Computed values

1. tetragonal Ba1 Br1 Ca2 Fe1 Te4 (No. 140): PBE mass density 5.06 g/cc, E_coh per atom 3.59 eV atom⁻¹
2. monoclinic Co1 O4 Ta1 (No. 12): r2SCAN+U mass density 7.16 g/cc
3. monoclinic I6 Na2 Sn1 Sr1 (No. 11): r2SCAN mass density 3.40 g/cc, signed distance to the hull of all other phases (positive above) 29 meV atom⁻¹, E_coh per atom 2.79 eV atom⁻¹
4. NiFeO3 (R3): r2SCAN mass density 5.75 g/cc, signed distance to the hull of all other phases (positive above) 21 meV atom⁻¹, E_coh per atom 4.93 eV atom⁻¹
5. rhombohedral Fe3 In1 S2 Sn1 (No. 166): r2SCAN mass density 6.51 g/cc, signed distance to the hull of all other phases (positive above) 126 meV atom⁻¹, E_coh per atom 3.89 eV atom⁻¹, electronic density of states at the Fermi level N(EF) 0.34 per eV per atom
6. rhombohedral Ba2 Li1 Pt3 (No. 166): rev-vdW-DF2 mass density 11.31 g/cc, signed distance to the hull of all other phases (positive above) 50 meV atom⁻¹, electronic density of states at the Fermi level N(EF) 0.62 per eV per atom
7. monoclinic Na2 S3 Zr1 (No. 12): r2SCAN mass density 3.07 g/cc, E_coh per atom 4.50 eV atom⁻¹
8. hexagonal Mn1 O3 Ra1 (No. 194): r2SCAN+U mass density 7.54 g/cc, signed distance to the hull of all other phases (positive above) -44 meV atom⁻¹
9. hexagonal B3 Re6 Ta1 (No. 186): r2SCAN mass density 18.11 g/cc, signed distance to the hull of all other phases (positive above) 41 meV atom⁻¹, E_coh per atom 7.51 eV atom⁻¹, electronic density of states at the Fermi level N(EF) 0.46 per eV per atom
10. cubic Ac1 Cu3 O12 Tc4 (No. 204): r2SCAN mass density 7.60 g/cc, E_coh per atom 5.38 eV atom⁻¹, electronic density of states at the Fermi level N(EF) 0.39 per eV per atom
11. Mn2CrBrCl5 (Pmn21): r2SCAN+U mass density 3.23 g/cc, signed distance to the hull of all other phases (positive above) 41 meV atom⁻¹
12. orthorhombic Ge2 Mn2 Ni1 (No. 51): r2SCAN mass density 7.27 g/cc, signed distance to the hull of all other phases (positive above) 33 meV atom⁻¹, E_coh per atom 3.99 eV atom⁻¹, electronic density of states at the Fermi level N(EF) 0.45 per eV per atom
13. rhombohedral B4 Dy1 Ni4 (No. 166), NSP calculation: PBE mass density 8.14 g/cc, electronic density of states at the Fermi level N(EF) 0.32 per eV per atom
14. monoclinic Ba3 Cr2 O8 (No. 5): r2SCAN+U mass density 5.24 g/cc [experiment: Ba3 Cr2 O8 (hexagonal, R-3m): density 5.25 g/cm³ (298 K)]
15. monoclinic Al1 F6 K1 Li2 (No. 12): r2SCAN mass density 2.43 g/cc, E_coh per atom 4.74 eV atom⁻¹
16. orthorhombic Ce1 Pt3 Y2 (No. 63): r2SCAN mass density 11.00 g/cc, signed distance to the hull of all other phases (positive above) 13 meV atom⁻¹, E_coh per atom 6.17 eV atom⁻¹, electronic density of states at the Fermi level N(EF) 0.91 per eV per atom
17. CoSBr (F-43m): r2SCAN+rVV10 mass density 4.88 g/cc, signed distance to the hull of all other phases (positive above) 69 meV atom⁻¹, E_coh per atom 3.68 eV atom⁻¹
18. orthorhombic Co1 Mo1 O5 P1 (No. 74): r2SCAN+U mass density 4.67 g/cc, signed distance to the hull of all other phases (positive above) 17 meV atom⁻¹
19. orthorhombic Ni2 O4 Ti1 (No. 65): r2SCAN mass density 5.27 g/cc, signed distance to the hull of all other phases (positive above) 95 meV atom⁻¹, E_coh per atom 5.63 eV atom⁻¹
20. GaVMo2O6 (R3): r2SCAN+U+rVV10 mass density 6.23 g/cc, signed distance to the hull of all other phases (positive above) 17 meV atom⁻¹
21. tetragonal Ge1 Mn1 Sr1 (No. 129): r2SCAN mass density 4.94 g/cc, E_coh per atom 3.54 eV atom⁻¹
22. tetragonal Ba4 Cr2 I5 S4 (No. 87): r2SCAN+rVV10 mass density 4.78 g/cc, signed distance to the hull of all other phases (positive above) 58 meV atom⁻¹, E_coh per atom 4.18 eV atom⁻¹
23. K2RuSbO6 (R-3): r2SCAN mass density 4.40 g/cc, E_coh per atom 4.35 eV atom⁻¹
24. SnTaS2 (P63/mmc): HSEsol mass density 7.47 g/cc, signed distance to the hull of all other phases (positive above) -1 meV atom⁻¹ [experiment: density 7.31 g/cm³ (density from cell, neutron powder diffraction)]